## 2H-WS2 (space group P63/mmc), +1.5% biaxial strain in the (0001) plane, other dimensions held
r2SCAN+D3(BJ) results
elastic strain energy: 7.564 meV atom⁻¹
⟨σ∥⟩ (tension positive): 4.487 GPa

## chalcopyrite CuBSe2 (space group I-42d), +1.5% uniaxial strain along [110]
PET-MAD-S 1.6 (machine-learned potential) results
elastic strain energy: 1.499 meV atom⁻¹
σ_uniaxial (tensile > 0): 1.904 GPa

## rock-salt GaN (space group Fm-3m), -1% uniaxial strain along [001]
DFT-PBEsol results
elastic strain energy: 0.771 meV atom⁻¹
σ_uniaxial (tensile > 0): -2.530 GPa

## ordered Ga0.6Al0.4P0.6Sb0.4 (space group Imm2), (001)-plane biaxial strain: -1%
PET-OMat-S (machine-learned potential) results
elastic strain energy: 1.442 meV atom⁻¹
⟨σ∥⟩ (tension positive): -0.997 GPa

## ordered PbS0.4Se0.6 (space group I4/mmm), (001)-plane biaxial strain: +3%
AM05 results
elastic strain energy: 20.07 meV atom⁻¹
⟨σ∥⟩ (tension positive): 3.598 GPa

## InAlO3 (space group R3m), -3.6% biaxial strain in the (11-20) plane, other dimensions held
DFT-PBEsol results
elastic strain energy: 44.03 meV atom⁻¹
⟨σ∥⟩ (tension positive): -18.73 GPa

## Pb4CdSTe4 (space group R-3m), (0001)-plane biaxial strain: +0.8%
PET-OMAD-S (machine-learned potential) results
elastic strain energy: 0.446 meV atom⁻¹
⟨σ∥⟩ (tension positive): 0.333 GPa

## cristobalite-type AlPO4 (space group I-4), (001)-plane biaxial strain: -1%
r2SCAN+rVV10 results
elastic strain energy: 0.624 meV atom⁻¹
⟨σ∥⟩ (tension positive): -0.311 GPa

## 3R beta-CuCNS, +2% strain applied along the [11-20] axis
optPBE-vdW results
elastic strain energy: 0.620 meV atom⁻¹
σ_uniaxial (tensile > 0): 0.626 GPa

## Ga5Al2P3Sb4 (space group R3m), (0001)-plane biaxial strain: +3%
HSE12s+SOC results
elastic strain energy: 19.53 meV atom⁻¹
⟨σ∥⟩ (tension positive): 3.948 GPa

## InGa6P5As2 (space group R3m), -1.5% uniaxial strain along [11-20]
DFT-PBEsol results
elastic strain energy: 1.857 meV atom⁻¹
σ_uniaxial (tensile > 0): -1.857 GPa

## orthorhombic LaTaO4, +1% strain applied along the [010] axis
DFT-r2SCAN results
elastic strain energy: 0.507 meV atom⁻¹
σ_uniaxial (tensile > 0): 1.175 GPa

## 4H-ZnS (space group P63mc), (0001)-plane biaxial strain: +3.6%
DFT-PBEsol results
elastic strain energy: 22.37 meV atom⁻¹
⟨σ∥⟩ (tension positive): 5.107 GPa

## GaIn4P2As3 (space group Imm2), +3% biaxial strain in the (001) plane
SOGGA11 results
elastic strain energy: 8.363 meV atom⁻¹
⟨σ∥⟩ (tension positive): 1.663 GPa

## BeSe (space group P4/nmm), -0.5% uniaxial strain along [100]
rVV10 results
elastic strain energy: 0.185 meV atom⁻¹
σ_uniaxial (tensile > 0): -0.600 GPa

## RaS2 (space group C2/c), (001)-plane biaxial strain: +1.6%
DFT-r2SCAN results
elastic strain energy: 2.355 meV atom⁻¹
⟨σ∥⟩ (tension positive): 0.718 GPa

## cubic CaSiO3 perovskite (space group Pm-3m), (110) biaxial strain, ε∥ = +4.5%, ε⊥ = 0
DFT-r2SCAN results
elastic strain energy: 63.33 meV atom⁻¹
⟨σ∥⟩ (tension positive): 22.30 GPa

## ordered In0.25Ga0.75P0.25Sb0.75 (space group P3m1), +1% strain applied along the [0001] axis
r2SCAN+rVV10 results
elastic strain energy: 1.026 meV atom⁻¹
σ_uniaxial (tensile > 0): 1.180 GPa

## SrAl2O4 (space group C2), +0.75% biaxial strain in the (010) plane
DFT-PBEsol results
elastic strain energy: 0.646 meV atom⁻¹
⟨σ∥⟩ (tension positive): 1.004 GPa

## wurtzite GaAs (space group P63mc), (11-20) biaxial strain, ε∥ = +3%, ε⊥ = 0
r2SCAN+D3(BJ)-ATM results
elastic strain energy: 21.90 meV atom⁻¹
⟨σ∥⟩ (tension positive): 4.866 GPa

## CdSnAs2 (space group P-4m2), (001) biaxial strain, ε∥ = +2.4%, ε⊥ = 0
DFT-PBEsol results
elastic strain energy: 10.74 meV atom⁻¹
⟨σ∥⟩ (tension positive): 2.534 GPa

## B35 FeGe, (10-10)-plane biaxial strain: -3%
MACE-MPA-0 (machine-learned potential) results
elastic strain energy: 24.11 meV atom⁻¹
⟨σ∥⟩ (tension positive): -9.652 GPa

## GaAl3As2Sb2 (space group P3m1), +1.12% shear strain between [0001] and [11-20]
DFT-PBEsol results
elastic strain energy: 0.258 meV atom⁻¹
τ: 0.287 GPa

## rhombohedral GeTe, +1.8% [11-20]/[1-100] shear strain
optPBE-vdW results
elastic strain energy: 0.908 meV atom⁻¹
τ: 0.568 GPa

## PbGe8Si3 (space group P3m1), +2.25% shear strain between [1-100] and [11-20]
DFT-r2SCAN results
elastic strain energy: 1.706 meV atom⁻¹
τ: 1.047 GPa

## YPd2Al (space group P63/mmc), +1.12% [11-20]/[1-100] shear strain
PET-OMAD-S (machine-learned potential) results
elastic strain energy: 0.272 meV atom⁻¹
τ: 0.428 GPa

## Ag2TeI4 (space group I4/m), (100)-plane biaxial strain: +0.8%
MACE-MPA-0 (machine-learned potential) results
elastic strain energy: 0.305 meV atom⁻¹
⟨σ∥⟩ (tension positive): 0.144 GPa

## ordered LiAl0.5Ga0.5I4 (space group C2), +1.5% uniaxial deformation along [001], cell otherwise fixed
DFT-r2SCAN results
elastic strain energy: 0.256 meV atom⁻¹
σ_uniaxial (tensile > 0): 0.128 GPa

## Li2CdGeSe2Te2 (space group Fmm2), (010)-plane biaxial strain: +2%
DFT-PBEsol results
elastic strain energy: 3.778 meV atom⁻¹
⟨σ∥⟩ (tension positive): 1.108 GPa

## ordered In0.75Ga0.25Te0.5Se0.5 (space group R3m), +1.5% [1-100]/[11-20] shear strain
r2SCAN+rVV10 results
elastic strain energy: 0.500 meV atom⁻¹
τ: 0.343 GPa

## ordered K0.5Na0.5NbO3 (space group Pm), (001)-plane biaxial strain: -1.5%
DFT-r2SCAN results
elastic strain energy: 3.735 meV atom⁻¹
⟨σ∥⟩ (tension positive): -3.078 GPa

## InTaO4 (space group C2/m), -0.75% strain applied along the [010] axis
DFT-r2SCAN results
elastic strain energy: 0.588 meV atom⁻¹
σ_uniaxial (tensile > 0): -1.767 GPa